First-principles data

Compound & Space group & Method & Result \\
\hline
scandium titanium sulfide (Sc₆TiS₈) & Fm-3m & DFT-r2SCAN & energy of formation -2.10 eV per atom \\
BaCaCoO4 & P21/m & r²SCAN+U shifted to the HSE06 gap & onset of direct absorption at 1 per μm 3.29 eV; calculated onset above band gap 0.04 eV; onset of direct absorption at 10 per μm 3.74 eV; direct absorption at 589 nm 0.00 per μm; efficiency of an ideal solar cell 0.5 μm thick by direct absorption 2.3 % \\
lanthanum cerium oxide (La₂Ce₂O₇) & Fd-3m & DFT-r2SCAN & mean Bader basin volume (La) 18.8 Å³; mean Bader basin volume (Ce) 16.2 Å³; mean Bader basin volume (O) 15.0 Å³ \\
thallium cerium magnesium chloride (TlCeMgCl₆) & P-31c & r²SCAN+U & distance to the next valence band of its spin 0.00 eV; distance to the valence top of the other spin 1.32 eV \\
ZrNbNi6 & P-6m2 & DFT-r2SCAN & colour CIELAB (L*) 84; colour CIELAB (a*) -2; colour CIELAB (b*) 2; colour CIELAB (C*) 3 \\
Ba2PdCu3 & Fmmm & DFT-r2SCAN & field gradient Vzz (Pd) 7.51 ×10²¹ V/m²; field gradient's asymmetry (Pd) 0.03; quadrupole coupling size (Pd) 120 MHz; highest NQR line (Pd) 35.9 MHz \\
Ir₅PdAl₆ intermetallic & Cmmm & DFT-r2SCAN & unscreened plasma energy of free electrons 3.52 eV; least unscreened plasma energy over polarisations 2.96 eV; lowest plasmon 21.39 eV; plasmonic quality −ε1/ε2 at 633 nm 0.11; sunlight absorbed by an opaque piece 44 %; daylight through a 10 nm film 37 % \\
niobium arsenide (NbAs) & P6₃/mmc & DFT-r2SCAN & mean Bader charge (Nb) 1.18 e; mean Bader charge (As) -1.18 e \\
yttrium cobalt aluminum silicide (Y₃CoAl₃Si₂) & P-62m & DFT-r2SCAN & mean Bader basin volume (Y) 15.4 Å³; mean Bader basin volume (Co) 24.7 Å³; mean Bader basin volume (Al) 13.1 Å³; mean Bader basin volume (Si) 29.4 Å³ \\
AgCdCl4 & P21/c & r²SCAN+rVV10 & nearest neighbours (Ag–Cl) 2.47 Å; nearest neighbours (Cd–Cl) 2.59 Å \\
BaCaMg intermetallic & P4/nmm & DFT-r2SCAN & magnetisation 0.054 T; spin polarisation at Fermi level 1 % \\
PbSn2GeTe4 & P2/m & DFT-HSE06 & calculated least direct gap 0.30 eV; calculated band gap with spin-orbit coupling 0.10 eV; calculated least direct gap with spin-orbit coupling 0.10 eV \\